Calculated properties

| crystal | space group | case | functional | remark | result |
|---|---|---|---|---|---|
| Al(CH3CH(CH2)CH3)2(EtCp) adsorbed on Al-terminated NiAl(100) | - | - | rev-vdW-DF2 | this method missed its lab check; a bond is so stretched that an adsorbate may be little more than its pieces; an adsorbate's ring lies on the surface, and has nearly left its metal; some starts fell apart, so it may be short-lived | adsorption energy E_ads (negative = bound) -2.91 eV; formation energy referenced to solid Al and gas-phase CH4 and H2 9.14 eV |
| gaseous IrS | - | name: iridium monosulfide | binary-encounter-Bethe (BEB) theory on G0W0 levels//ωB97X-D3(BJ) | not checked against measurements | maximum total EI cross section 11.1 Å²; electron ionization (EI) cross-section peak energy 64 eV |
| beta-Ga2O3 | C2/m | F on O's site next to Fe on Ga's site, charge +1, spin 5/2, on the O site with 3 Ga at a mean 1.91 Å and the Ga site with 6 O at a mean 2.00 Å, about C1 symmetry, nucleus: O with 2 Ga at 1.84 to 1.96 Å and 1 Fe at 1.93 Å, 1.93 Å from the atom with the most spin | r2SCAN on HSE06 geometries | - | ¹⁷O quadrupole coupling constant 4.21 MHz; atomic spin population (Voronoi partitioning) 0.169 electrons |
| bare silicon (001) surface with a 2×1 reconstruction | - | band of the antisymmetric Sn-H stretch of SnH3 bonded to Ge (one mode per cell) at the reacting site after the step SnH4(g) → SnH3* + H* (at neighbouring atoms of two dimers in one row (bare Ge and bare Ge)), 2.4 nm² cell | DFT (PBEsol) | not checked against measurements; the product may have lower forms | surface-normal component of the infrared intensity per cell 6.5 km/mol |
| α-Ga2O3 (R-3c) doped with Ti on 3.12% of the Ga sites (1.3×10²¹ cm⁻³) | - | periodic array of neutral dopants, at the undoped r2SCAN lattice, site symmetry 1, no spin-orbit coupling | HSE06 on r2SCAN geometries | not checked against measurements; another form is close in energy, and other methods may prefer it | energy shift of the top of the valence band on doping, with the cores of the host atoms lined up -0.015 eV; VBM spectral weight 97 %; Ti character at the top of the valence band 0.1 %; valence band edge spin splitting (minority minus majority) 0.005 eV; conduction-band shift ΔEc relative to the undoped crystal, aligned at the host cores 0.104 eV; conduction-band-edge spectral weight after doping 97 % |
| gas-phase ligand exchange Ir(Me-amd)(CO)2 + AlH3 → IrH(CO)2 + AlH2(Me-amd) | - | Me-amd: N,N'-dimethylacetamidinate | PBE0-D3(BJ) on a saddle from the learned potential OrbMol-v2 | not checked against measurements; DFT didn't confirm this saddle | Eel(TS) − Eel(separated reactants) for singlet step 2 of 2 -222.8 kJ mol⁻¹ |
| titanium diffusion in the Rh lattice | - | - | DFT (PBEsol) | the same calculation in r2SCAN missed its lab check | migration barrier of the Ti_Rh–V_Rh complex 2.11 eV |
| Ni_1 on monolayer MoTe2 | - | unreacted with the surface | rev-vdW-DF2 | the same calculation in r2SCAN+rVV10 missed its lab check; an atom lies within the surface; the program warned about an electronic state | −E_ads, relative to the free atom (positive for stable adsorption) 4.02 eV |